With DFT-r2SCAN, we obtain for a Zn atom occupying an In lattice site (ZnIn) (site 1 of 2) in hexagonal AlIn2As3 (space group P6_3mc, no. 186) (substituted fraction x = 1/16) a substitutional energy of 0.62 eV.
Calculations on Cd substituting for Hg (site 2 of 2) in Hg3Zn2Te5 (space group C2) (1 in 9) with MS1 (remark: doubtful: it includes the strain energy of another functional's geometry) yield a substitutional energy of -0.43 eV.
With DFT-HSE06, we obtain for a Pd atom occupying a Cu lattice site (PdCu) (site 1 of 2) in enargite-type copper(I) tetrathiophosphate (substituted fraction x = 1/12) (remark: doubtful: it includes the strain energy of another functional's geometry) a substitutional energy of 0.78 eV.
Calculations on an In atom occupying a Si lattice site (InSi) (site 2 of 2) in monoclinic Ni2Pt4GeSi2 (space group Pm, no. 6) (substituted fraction x = 1/8) with PET-OMat-S (machine-learned potential) yield a substitutional energy of 1.84 eV.